Calculated properties

Calculations on trigonal Ta2Mo2S7Te [P3m1] (under uniaxial strain of -0.5% in the [1-100] direction) with r²SCAN+D3(BJ) yield a density of states within about 0.4 eV of the Fermi level of 0.349 states/eV per atom, an energy relative to the unstrained cell of 0.325 meV/atom and a uniaxial stress, positive in tension of -0.934 GPa. With r2SCAN, we obtain for orthorhombic SnMoS4 [Pmma] (remark: doubtful: the cell's symmetry or starting geometry may have kept it from a lower structure) a density of states within about 0.4 eV of the Fermi level of 0.308 states/eV per atom. With WC, we obtain for trigonal Pb3Au2Zn2P4 [P-3m1] a density of states within about 0.4 eV of the Fermi level of 0.199 states/eV per atom. With WC, we obtain for tetragonal Sr3Sc2O7 [I4/mmm] (remark: doubtful: the average over energy may be far from the value at the Fermi level itself, and can even change the other way) a density of states within about 0.4 eV of the Fermi level of 0.913 states/eV per atom. Calculations on Fe2CoMn3 [P2/m] (-1% biaxial strain in the (010) plane) with optB86b-vdW yield a density of states within about 0.4 eV of the Fermi level of 1.300 states/eV per atom and a largest spin moment on one atom of 1.104 μB. Calculations on monoclinic FeInO4 [P2_1/c] (at the lattice parameters of RuInO4) with r2SCAN yield a density of states within about 0.4 eV of the Fermi level of 0.210 states/eV per atom, a spin polarisation near the Fermi level of -9.34 % and a largest spin moment on one atom of 2.694 μB. Calculations on tetragonal ZrAuIn [P4_2/mmc] with EV93 yield a density of states within about 0.4 eV of the Fermi level of 0.722 states/eV per atom. Calculations on tetragonal LiNbIrAl [P4/nmm] with r2SCAN yield a density of states within about 0.4 eV of the Fermi level of 0.518 states/eV per atom and an energy relative to the F-43m order of 457.4 meV/atom. Calculations on trigonal FeCo9Pd2 [P3m1] (at the lattice parameters of FeCo9Ni2) with r2SCAN yield a density of states within about 0.4 eV of the Fermi level of 0.690 states/eV per atom, a spin polarisation near the Fermi level of -62.17 % and a largest spin moment on one atom of 2.835 μB. With PBEsol, we obtain for orthorhombic Au3Ge [Pmmn] a density of states within about 0.4 eV of the Fermi level of 0.274 states/eV per atom. With optB88-vdW, we obtain for monoclinic AuSn2Sb3 [Cc] a density of states within about 0.4 eV of the Fermi level of 0.193 states/eV per atom. With HSE06, we obtain for monoclinic ReSnTeS2Se [Cm] a density of states within about 0.4 eV of the Fermi level of 0.276 states/eV per atom. Calculations on YNi7Al4 [Pm] with PBEsol yield a density of states within about 0.4 eV of the Fermi level of 0.493 states/eV per atom. Calculations on trigonal TaMoW2Co8 [P3m1] with r2SCAN (remark: doubtful: the average over energy may be far from the value at the Fermi level itself, and can even change the other way) yield a density of states within about 0.4 eV of the Fermi level of 1.386 states/eV per atom. With PBEsol, we obtain for triclinic V3Se4 [P-1] (under uniaxial strain of +0.75% in the [001] direction) a density of states within about 0.4 eV of the Fermi level of 0.642 states/eV per atom, a largest spin moment on one atom of 1.562 μB, an energy relative to the unstrained cell of 0.497 meV/atom and a uniaxial stress, positive in tension of 1.113 GPa. With HSE06, we obtain for Mn6C2O [Cmmm] a density of states within about 0.4 eV of the Fermi level of 0.261 states/eV per atom, a spin polarisation near the Fermi level of -22.32 % and a largest spin moment on one atom of 3.690 μB.